{"compound": "Cu2CoHfSe4", "space_group": "I-42m", "method": "PET-OMat-S (machine-learned potential)", "compression modulus [GPa]": 66}